Relaxed structures from a DFT study of randomly placed W atoms on Rh sites in Rh (Fm-3m); 12.0 per 100 lattice sites

They can include metastable forms, forms that only their symmetry keeps from distorting, and reference structures, such as a clean host or a free molecule. Many lattices were held, and may come from another functional. Learned potentials proposed many of the starting structures, and made any amorphous part.

A periodic cell (183 Rh and 25 W atoms), relaxed in PBEsol with the lattice free:
208
Lattice="3.7978 -9.4966 9.4923 3.7969 -7.5974 -11.3904 13.2829 5.6946 0.0003" pbc="T T T"
Rh 15.148 -1.936 -9.556
Rh 5.699 -7.596 -9.494
W 7.644 -5.778 -9.5
Rh 11.395 -5.67 -9.491
Rh 9.561 -3.785 -9.51
Rh 13.228 -3.784 -9.497
Rh 17.034 -3.811 -9.482
W 5.707 -9.492 -7.687
Rh 9.475 -9.501 -7.571
Rh 3.809 -7.607 -7.584
Rh 7.564 -7.62 -7.578
Rh 11.384 -7.628 -7.597
Rh 5.714 -5.69 -7.619
Rh 9.503 -5.685 -7.618
Rh 13.281 -5.673 -7.588
Rh 17.114 -5.694 -7.577
Rh 7.575 -3.825 -7.621
Rh 15.198 -3.809 -7.563
Rh 13.25 -1.92 -7.62
Rh 15.178 0.047 -7.595
W 11.383 -3.871 -7.531
W 5.708 -11.456 -5.651
Rh 9.493 -11.396 -5.688
Rh 7.522 -9.518 -5.693
Rh 11.38 -9.48 -5.714
W 5.687 -7.619 -5.663
Rh 9.505 -7.601 -5.714
Rh 13.27 -7.588 -5.691
Rh 17.067 -7.565 -5.684
Rh 3.798 -5.706 -5.692
Rh 7.578 -5.707 -5.715
Rh 11.385 -5.704 -5.705
Rh 15.166 -5.722 -5.706
Rh 5.69 -3.824 -5.704
Rh 9.521 -3.803 -5.724
Rh 13.324 -3.811 -5.73
Rh 17.114 -3.809 -5.719
Rh 7.594 -1.892 -5.683
Rh 11.386 -1.92 -5.703
Rh 15.184 -1.871 -5.713
Rh 13.312 0.008 -5.725
Rh 9.495 -13.29 -3.792
Rh 7.592 -11.389 -3.785
Rh 11.38 -11.372 -3.818
Rh 15.185 -11.418 -3.815
Rh 5.682 -9.494 -3.812
Rh 9.495 -9.491 -3.793
Rh 13.292 -9.5 -3.805
Rh 17.078 -9.501 -3.786
Rh 3.802 -7.585 -3.803
Rh 7.606 -7.597 -3.824
Rh 11.388 -7.614 -3.77
Rh 15.181 -7.572 -3.806
Rh 18.967 -7.601 -3.801
W 5.699 -5.704 -3.815
Rh 9.493 -5.695 -3.805
Rh 13.292 -5.7 -3.781
Rh 17.075 -5.708 -3.803
Rh 3.827 -3.797 -3.822
Rh 7.571 -3.788 -3.754
Rh 11.383 -3.787 -3.793
Rh 15.182 -3.821 -3.761
Rh 5.691 -1.9 -3.792
Rh 9.506 -1.892 -3.768
Rh 13.295 -1.914 -3.832
Rh 7.61 -0.02 -3.826
Rh 11.392 -0.014 -3.808
Rh 15.172 0.002 -3.816
Rh 13.316 1.872 -3.809
W 15.169 -13.372 -1.955
W 9.548 0.06 -1.957
Rh 7.584 -13.286 -1.89
Rh 5.707 -11.374 -1.879
Rh 9.535 -11.379 -1.894
Rh 13.311 -11.389 -1.865
Rh 17.04 -11.415 -1.902
Rh 20.854 -11.388 -1.881
W 7.599 -9.481 -1.897
Rh 11.371 -9.493 -1.885
Rh 15.18 -9.467 -1.877
W 19.004 -9.517 -1.868
Rh 5.689 -7.592 -1.897
Rh 9.497 -7.637 -1.886
Rh 13.306 -7.606 -1.901
Rh 17.07 -7.588 -1.89
Rh 3.793 -5.69 -1.915
Rh 7.579 -5.685 -1.897
Rh 11.392 -5.683 -1.9
W 15.139 -5.68 -1.887
W 9.533 -3.895 -1.947
Rh 1.89 -3.806 -1.893
W 5.663 -3.81 -1.851
Rh 13.303 -3.819 -1.902
Rh 17.064 -3.81 -1.894
Rh 3.793 -1.947 -1.915
Rh 11.326 -1.881 -1.896
Rh 15.171 -1.935 -1.859
W 7.536 -1.829 -1.926
Rh 5.675 0.003 -1.889
Rh 13.324 0.006 -1.888
Rh 11.385 1.899 -1.887
Rh 13.297 3.812 -1.883
Rh 9.498 -15.149 -1.845
Rh 11.364 -13.319 -1.836
Rh 7.656 -3.762 -0.058
Rh 7.584 -15.185 0.006
W 9.471 -13.206 -0.014
Rh 7.604 -11.4 -0.014
Rh 11.393 -11.401 0.006
W 15.192 -11.262 -0.007
Rh 5.679 -9.476 -0.014
Rh 9.458 -9.493 -0.01
Rh 13.296 -9.485 0.008
Rh 17.104 -9.494 -0.022
W 3.799 -7.584 0.024
Rh 7.589 -7.6 -0.012
Rh 11.374 -7.576 0.018
Rh 15.164 -7.57 -0.025
Rh 18.997 -7.591 -0.023
Rh 5.678 -5.7 -0.002
Rh 9.497 -5.687 0.007
Rh 13.293 -5.71 -0.017
Rh 17.075 -5.71 -0.004
Rh 3.798 -3.798 0.003
Rh 11.363 -3.786 -0.008
Rh 15.18 -3.805 0.018
Rh 1.922 -1.911 -0.009
Rh 5.721 -1.938 -0.019
Rh 13.281 -1.907 0.003
Rh 7.616 -0.089 -0.019
Rh 15.185 -0.057 -0.001
Rh 3.787 0 0.019
Rh 11.376 -0.032 -0.014
Rh 5.677 1.916 -0.009
Rh 9.492 1.906 0.024
Rh 13.278 1.932 0.016
W 11.408 3.777 -0.012
W 9.537 -1.911 0.139
Rh 7.594 -13.31 1.92
Rh 5.711 -11.382 1.933
Rh 9.497 -11.412 1.874
Rh 13.308 -11.419 1.887
Rh 7.607 -9.493 1.886
Rh 11.411 -9.497 1.923
Rh 15.18 -9.514 1.929
Rh 5.662 -7.615 1.882
Rh 9.486 -7.611 1.914
Rh 13.3 -7.613 1.904
Rh 17.099 -7.592 1.897
Rh 3.796 -5.691 1.876
Rh 7.579 -5.696 1.905
Rh 11.366 -5.69 1.921
Rh 15.2 -5.711 1.888
Rh 1.875 -3.794 1.926
Rh 5.689 -3.797 1.905
Rh 9.493 -3.791 1.897
Rh 13.281 -3.811 1.896
Rh 17.078 -3.791 1.883
Rh 3.787 -1.916 1.927
Rh 7.612 -1.921 1.894
Rh 11.417 -1.886 1.888
Rh 15.193 -1.903 1.896
Rh 5.689 0.006 1.902
Rh 9.491 -0.009 1.898
Rh 13.3 0.014 1.9
Rh 11.371 1.897 1.89
Rh 7.57 -11.411 3.776
Rh 5.679 -9.504 3.795
Rh 9.489 -9.451 3.793
W 13.289 -9.487 3.759
Rh 3.805 -7.601 3.811
Rh 7.603 -7.601 3.808
Rh 11.39 -7.557 3.799
Rh 15.168 -7.596 3.815
W 18.923 -7.583 3.773
Rh 5.705 -5.709 3.785
Rh 13.282 -5.663 3.806
Rh 17.094 -5.707 3.813
Rh 3.761 -3.771 3.837
Rh 7.578 -3.809 3.786
Rh 11.401 -3.821 3.831
Rh 15.17 -3.775 3.815
Rh 9.486 -1.909 3.802
Rh 11.398 -0.055 3.813
Rh 15.181 0.005 3.813
Rh 9.488 -5.714 3.855
Rh 13.286 -1.906 3.852
Rh 5.681 -11.395 5.685
Rh 7.593 -9.5 5.704
Rh 5.703 -7.639 5.688
W 9.407 -7.64 5.687
Rh 13.277 -7.632 5.675
Rh 3.816 -5.676 5.688
Rh 7.595 -5.695 5.689
W 11.364 -5.71 5.702
Rh 15.208 -5.682 5.671
Rh 9.489 -3.813 5.695
W 13.339 -3.76 5.704
W 17.087 -3.799 5.696
Rh 11.374 -1.94 5.674
Rh 15.192 -1.917 5.7
Rh 5.666 -9.479 7.603
Rh 3.791 -7.59 7.59
Rh 7.573 -7.576 7.593
Rh 11.399 -7.601 7.566
Rh 9.498 -5.686 7.57
Rh 13.288 -5.697 7.611
Rh 15.2 -3.807 7.59

A periodic cell (183 Rh and 25 W atoms), relaxed in PBEsol with the lattice free:
208
Lattice="3.7954 -7.593 -11.3836 -11.3967 3.7971 -7.5929 7.596 11.3913 -3.7938" pbc="T T T"
Rh -1.908 3.805 -20.873
Rh -0.025 5.76 -20.917
Rh -5.705 -1.925 -18.981
Rh -3.798 0.026 -18.974
Rh -1.917 1.904 -18.978
Rh -3.8 3.796 -19.01
Rh 0.004 3.778 -18.963
Rh -1.88 5.685 -18.985
Rh 1.906 5.704 -18.959
Rh -0.02 7.598 -18.967
W -0.087 1.905 -17.154
Rh -5.699 -3.802 -17.112
Rh -7.61 -1.956 -17.079
Rh -3.849 -1.897 -17.129
Rh -5.686 0.009 -17.09
Rh -1.896 0.005 -17.069
Rh -3.795 1.9 -17.055
Rh 3.764 1.902 -17.076
Rh 5.671 3.852 -17.074
Rh -3.816 5.717 -17.071
Rh -0.002 5.687 -17.08
W 3.785 5.697 -17.06
Rh -1.914 7.592 -17.092
Rh 1.921 7.585 -17.07
Rh -0.019 9.504 -17.073
Rh 1.85 3.75 -17.049
Rh -1.884 3.78 -17.049
Rh -1.922 -5.676 -15.191
Rh -5.697 -1.907 -15.178
Rh -1.899 -1.896 -15.166
Rh 1.874 -1.899 -15.171
Rh -7.567 -0.004 -15.199
Rh -3.8 -0.017 -15.163
Rh 0.034 0.032 -15.237
Rh 3.785 0.021 -15.185
Rh -5.712 1.916 -15.176
Rh -1.89 1.904 -15.204
Rh 5.694 1.883 -15.2
Rh -3.806 3.802 -15.174
Rh 3.804 3.798 -15.196
Rh 7.603 3.799 -15.171
Rh -5.7 5.671 -15.173
Rh -1.911 5.695 -15.181
Rh 1.887 5.716 -15.218
Rh 5.713 5.718 -15.185
Rh -3.804 7.623 -15.177
Rh 0.017 7.582 -15.172
Rh 3.796 7.606 -15.199
Rh -1.9 9.494 -15.173
Rh 1.9 9.471 -15.163
Rh -3.79 -3.796 -15.146
Rh -0.016 -3.787 -15.143
W 1.962 1.913 -15.105
W -0.068 3.901 -15.112
Rh 0.02 1.896 -13.365
Rh -0.013 -5.715 -13.261
Rh -1.896 -3.806 -13.289
Rh 1.888 -3.773 -13.287
Rh -3.804 -1.901 -13.305
W 0.001 -1.897 -13.261
W 3.805 -1.913 -13.28
Rh -5.714 0.003 -13.294
Rh -1.895 0.001 -13.288
Rh 1.886 -0.015 -13.283
Rh -7.611 1.911 -13.314
Rh -3.844 1.907 -13.287
Rh 7.612 1.906 -13.292
Rh -5.708 3.798 -13.291
Rh -1.929 3.767 -13.29
Rh 1.898 3.782 -13.31
Rh 5.714 3.799 -13.267
Rh -3.819 5.727 -13.316
Rh -0.013 5.716 -13.272
Rh 3.819 5.707 -13.308
Rh -5.706 7.604 -13.294
Rh -1.913 7.587 -13.291
W 1.901 7.595 -13.277
Rh 5.701 7.609 -13.252
Rh -3.797 9.535 -13.291
Rh -0.013 9.459 -13.296
Rh 3.759 9.457 -13.262
Rh -1.916 11.412 -13.282
Rh 5.659 -0.036 -13.241
Rh 3.8 1.898 -13.244
W 9.437 3.805 -13.215
Rh 7.597 5.703 -13.212
W 1.938 1.89 -11.451
Rh 1.912 -5.726 -11.35
Rh -0.017 -3.759 -11.4
Rh 3.8 -3.792 -11.426
Rh -1.903 -1.883 -11.415
Rh 1.896 -1.925 -11.403
Rh 5.7 -1.913 -11.382
Rh -7.581 -0.03 -11.367
Rh -3.802 0 -11.383
Rh -0.006 0.04 -11.408
Rh 3.786 -0.015 -11.373
Rh -9.497 1.888 -11.38
Rh -5.691 1.887 -11.38
Rh -1.931 1.895 -11.358
Rh 5.721 1.884 -11.358
Rh -7.586 3.828 -11.404
Rh -3.812 3.785 -11.357
Rh 0.01 3.758 -11.381
Rh 3.814 3.813 -11.379
Rh 7.594 3.772 -11.39
W 5.657 5.643 -11.405
Rh -5.693 5.704 -11.388
Rh -1.923 5.696 -11.38
Rh 9.506 5.705 -11.389
Rh -3.804 7.582 -11.369
Rh 3.758 7.589 -11.402
W 7.621 7.653 -11.378
Rh -5.68 9.511 -11.386
Rh -1.903 9.508 -11.375
Rh 1.866 9.48 -11.411
Rh -3.831 11.391 -11.391
Rh 0.029 11.368 -11.375
Rh -1.889 13.286 -11.367
Rh 1.9 5.715 -11.328
Rh 0.017 7.603 -11.333
W -0.053 5.683 -9.562
Rh 1.895 -3.797 -9.482
Rh -0.005 -1.924 -9.461
Rh 3.832 -1.901 -9.459
Rh -5.683 0.031 -9.511
Rh -1.9 0.016 -9.486
Rh 1.9 0.022 -9.502
Rh 5.692 0.001 -9.474
W -0.046 1.846 -9.494
Rh -7.612 1.911 -9.499
W -3.818 1.867 -9.504
Rh 3.798 1.898 -9.473
Rh 1.84 3.749 -9.464
Rh -9.48 3.793 -9.483
Rh -5.703 3.797 -9.485
Rh -1.849 3.784 -9.509
Rh 5.692 3.793 -9.495
Rh -7.591 5.689 -9.482
Rh -3.826 5.721 -9.507
Rh 3.827 5.717 -9.473
Rh 7.582 5.712 -9.517
Rh -5.717 7.576 -9.479
Rh -1.922 7.583 -9.482
W 1.957 7.647 -9.511
Rh 5.727 7.595 -9.481
Rh -3.81 9.516 -9.49
Rh 0.011 9.469 -9.503
Rh 3.8 9.479 -9.485
Rh -1.878 11.406 -9.471
Rh 1.894 11.426 -9.463
Rh -0.024 13.299 -9.474
W 7.677 7.549 -7.654
Rh -1.888 -1.893 -7.586
Rh 1.924 -1.923 -7.61
Rh -3.817 0.029 -7.577
Rh -0.002 0.012 -7.617
W 3.84 -0.003 -7.588
Rh -5.694 1.891 -7.592
Rh -1.921 1.919 -7.644
Rh 1.87 1.896 -7.593
W -11.341 3.799 -7.629
W -7.596 3.795 -7.587
Rh -3.814 3.768 -7.602
Rh 3.78 3.789 -7.605
Rh -5.703 5.679 -7.57
Rh -1.879 5.673 -7.602
Rh 1.859 5.705 -7.627
Rh 5.713 5.737 -7.566
Rh -3.786 7.621 -7.552
Rh 0.02 7.598 -7.632
Rh 3.836 7.618 -7.569
Rh -1.911 9.477 -7.556
Rh 1.911 9.481 -7.609
W 5.636 9.58 -7.618
Rh -0.007 11.385 -7.559
Rh 3.78 11.408 -7.602
W -0.007 3.808 -7.472
Rh 1.89 -3.786 -5.691
Rh -1.883 0.023 -5.692
Rh 1.903 0.003 -5.686
W -3.809 1.887 -5.711
Rh 0.019 1.894 -5.676
Rh 3.819 1.897 -5.679
Rh -5.72 3.782 -5.699
Rh -1.935 3.786 -5.699
Rh 1.913 3.751 -5.683
Rh -3.818 5.722 -5.686
Rh 0.041 5.715 -5.709
Rh 3.828 5.688 -5.719
W -1.857 7.498 -5.736
Rh 1.914 7.604 -5.694
Rh 7.562 9.442 -5.731
Rh 3.849 9.465 -5.684
Rh 5.706 11.394 -5.698
Rh 0.013 -1.928 -5.634
W 5.658 7.542 -5.603
Rh -0.018 0.009 -3.768
Rh -1.919 1.91 -3.802
W 1.923 1.917 -3.811
Rh 0.005 3.815 -3.808
Rh 3.802 3.803 -3.771
Rh 1.899 5.69 -3.787
Rh 3.783 7.59 -3.806
Rh 5.712 9.537 -3.784
Rh 0.033 1.886 -1.893
Rh 1.895 3.793 -1.913
Rh 3.783 5.692 -1.914

A periodic cell (183 Rh and 25 W atoms), relaxed in PBEsol with the lattice free:
208
Lattice="0.0042 7.5926 11.3804 -0.0005 -11.3913 7.5885 15.1931 0.0029 0.0036" pbc="T T T"
Rh 3.796 -0.014 0.02
Rh 7.584 -0.001 0.012
Rh 3.815 -1.898 1.876
Rh 15.181 -1.867 1.904
W 7.544 -1.836 1.904
W 11.429 -1.838 1.879
Rh 1.891 -0.019 1.913
Rh 5.732 -0.028 1.91
Rh 9.504 -0.013 1.895
Rh 13.258 -0.014 1.917
W 0.034 -3.763 3.693
Rh 9.486 -1.889 3.728
Rh 9.484 -5.671 3.829
Rh 3.793 -3.796 3.773
Rh 7.633 -3.755 3.758
Rh 11.403 -3.784 3.755
Rh 1.875 -1.929 3.786
Rh 5.705 -1.899 3.808
Rh 13.322 -1.901 3.833
Rh 0.013 -0.017 3.809
Rh 3.817 0.002 3.782
Rh 7.588 0.02 3.765
Rh 11.378 -0.004 3.791
Rh 1.902 1.888 3.788
Rh 5.727 1.913 3.792
Rh 9.492 1.906 3.805
Rh 13.267 1.892 3.795
Rh 1.846 -7.588 5.674
Rh 5.729 -7.582 5.67
Rh 9.502 -7.617 5.706
Rh 13.29 -7.566 5.703
W 0.048 -5.66 5.705
Rh 3.803 -5.726 5.668
Rh 7.585 -5.689 5.705
Rh 11.402 -5.707 5.673
Rh 1.868 -3.763 5.674
Rh 5.668 -3.797 5.707
Rh 9.502 -3.797 5.705
Rh 13.341 -3.836 5.676
Rh 3.804 -1.888 5.697
Rh 7.601 -1.901 5.694
Rh 11.39 -1.861 5.708
Rh 1.906 -0.027 5.694
Rh 5.699 -0.004 5.701
Rh 9.502 0.02 5.707
Rh 13.286 0.004 5.696
Rh 0.011 1.893 5.677
Rh 3.804 1.929 5.721
Rh 7.595 1.898 5.723
Rh 11.369 1.91 5.723
Rh 1.891 3.763 5.728
Rh 5.706 3.805 5.714
Rh 13.288 3.795 5.707
W 15.177 -1.858 5.759
W 7.577 -3.747 7.496
W 1.898 1.841 7.549
Rh 1.908 -9.46 7.577
Rh 5.695 -9.486 7.583
Rh 9.495 -9.488 7.596
Rh 13.291 -9.513 7.601
W 15.108 -7.665 7.58
Rh 3.8 -7.586 7.604
Rh 11.402 -7.576 7.62
Rh 1.873 -5.727 7.591
Rh 5.747 -5.686 7.624
Rh 9.45 -5.698 7.608
Rh 13.304 -5.7 7.563
Rh 0.015 -3.807 7.567
Rh 3.814 -3.764 7.645
Rh 11.376 -3.812 7.596
Rh 1.92 -1.885 7.565
Rh 5.692 -1.916 7.582
Rh 9.488 -1.903 7.565
Rh 13.285 -1.908 7.579
Rh 0.001 0.025 7.603
Rh 3.792 0.013 7.596
Rh 7.609 -0.014 7.589
W 11.411 0.044 7.583
Rh 5.701 1.904 7.588
Rh 9.502 1.899 7.586
Rh 13.289 1.916 7.583
Rh 0.034 3.742 7.604
Rh 7.58 3.797 7.597
Rh 11.392 3.807 7.598
W 3.882 3.854 7.577
Rh 7.592 -7.591 7.654
Rh 3.791 1.919 9.44
Rh 1.91 3.777 9.425
Rh 3.795 -9.473 9.492
Rh 7.56 -9.477 9.481
Rh 11.423 -9.495 9.491
Rh 0.043 -9.449 9.478
W 5.639 -7.668 9.481
W 1.965 -7.635 9.493
Rh 9.506 -7.571 9.485
Rh 13.296 -7.598 9.477
Rh 0.024 -5.766 9.512
Rh 3.78 -5.703 9.506
W 7.664 -5.707 9.533
W 11.382 -5.701 9.504
Rh 1.874 -3.795 9.478
Rh 5.758 -3.783 9.488
Rh 9.466 -3.818 9.487
Rh 13.284 -3.788 9.49
W 3.826 -1.912 9.52
Rh 7.601 -1.883 9.488
Rh 11.378 -1.924 9.517
Rh 15.183 -1.884 9.516
Rh 1.899 0.027 9.485
Rh 5.7 -0.004 9.47
Rh 9.506 -0.032 9.455
Rh 13.287 0.001 9.466
Rh 7.605 1.898 9.479
Rh 11.397 1.885 9.469
Rh 5.694 3.782 9.472
Rh 9.493 3.798 9.489
Rh 13.303 3.784 9.477
Rh 0.037 5.705 9.459
Rh 3.789 5.717 9.458
Rh 7.591 5.695 9.479
Rh 11.382 5.712 9.473
W 15.125 1.941 9.575
Rh 7.608 -7.591 11.346
Rh 5.71 -5.719 11.332
Rh 3.829 3.803 11.34
Rh 0.034 -7.581 11.382
Rh 3.773 -7.581 11.383
Rh 11.379 -7.58 11.361
Rh 9.498 -5.708 11.375
Rh 13.296 -5.728 11.369
W 1.905 -5.62 11.437
Rh 3.811 -3.796 11.357
Rh 7.583 -3.782 11.389
Rh 11.405 -3.807 11.412
Rh 15.191 -3.783 11.377
Rh 1.91 -1.915 11.398
Rh 5.699 -1.874 11.37
W 9.5 -1.882 11.389
W 13.264 -1.903 11.359
Rh 0.023 -0.024 11.378
Rh 3.797 -0.01 11.383
Rh 7.615 0.001 11.387
Rh 11.401 -0.028 11.365
Rh 1.932 1.925 11.364
Rh 5.695 1.907 11.397
Rh 9.474 1.925 11.355
Rh 13.304 1.916 11.376
Rh 7.629 3.817 11.435
Rh 11.365 3.813 11.436
Rh 15.195 3.806 11.373
Rh 1.911 5.72 11.38
Rh 5.719 5.689 11.374
Rh 13.286 5.713 11.367
Rh 11.371 7.567 11.387
Rh 9.494 5.69 11.458
W 1.86 0.019 13.203
Rh 9.496 -7.578 13.301
Rh 0.018 -5.691 13.271
Rh 3.792 -5.705 13.301
Rh 7.577 -5.691 13.291
Rh 11.416 -5.69 13.323
Rh 1.909 -3.806 13.271
Rh 5.721 -3.789 13.274
Rh 9.505 -3.796 13.283
Rh 13.263 -3.808 13.26
Rh 3.78 -1.857 13.296
Rh 7.63 -1.887 13.297
Rh 11.4 -1.881 13.267
Rh 15.181 -1.93 13.305
Rh 5.674 -0.022 13.294
Rh 9.49 -0.018 13.261
Rh 13.318 -0.02 13.286
Rh 3.797 1.841 13.302
Rh 0.006 1.898 13.287
Rh 7.602 1.896 13.28
Rh 11.386 1.892 13.285
W 9.489 3.664 13.28
Rh 1.916 3.78 13.277
Rh 5.719 3.827 13.283
Rh 13.297 3.818 13.298
W 13.201 1.852 15.148
Rh 1.901 -5.685 15.173
Rh 5.71 -5.691 15.186
Rh 9.504 -5.693 15.193
Rh 13.267 -5.682 15.208
Rh 3.776 -3.785 15.183
Rh 7.629 -3.803 15.176
W 11.408 -3.799 15.198
Rh 15.19 -3.8 15.18
Rh 1.918 -1.852 15.186
Rh 5.674 -1.906 15.184
Rh 9.484 -1.928 15.185
Rh 13.303 -1.929 15.182
Rh 0.006 0.036 15.17
W 3.894 -0.011 15.234
Rh 7.6 0.001 15.165
Rh 11.391 -0.009 15.167
Rh 1.91 1.88 15.171
Rh 5.693 1.9 15.172
Rh 7.598 -1.897 17.046
Rh 11.385 -1.917 17.035
W 1.899 -3.83 17.072
Rh 5.71 -3.809 17.063
Rh 9.504 -3.792 17.062
Rh 13.28 -3.796 17.072
Rh 0.004 -1.91 17.066
Rh 3.815 -1.927 17.073
Rh 0.041 -3.782 18.946
